At the HSE06 on r2SCAN geometries level, an H atom (of a hydroxyl; nearest O at 0.968 and 2.16 Å; its O has Ga at 2.09 Å (which has 5 O), Ga at 2.10 Å (5 O), Zn at 2.15 Å (4 O)) at interstitial H (charge +1; as a hydroxyl; nearest metals Ga at 2.4 Å, Ga at 2.5 Å, Ga at 2.5 Å, Ga at 2.6 Å and Zn at 2.8 Å) in low-density amorphous InGaZnO4 (5.24 g/cm³) (remark: such values missed their lab check, which had only other elements; a learned potential made the glass) shows a quadrupole coupling C_Q of ²H of 0.288 MHz and a field-gradient asymmetry η of 0.07.